## BaCoOsO6 in P312, at 300 K
r2SCAN+U results
phonon frequency at which cumulative κ_lat reaches 50% of the total: 58 cm^-1
phonon frequency at which cumulative κ_lat reaches 90% of the total: 175 cm^-1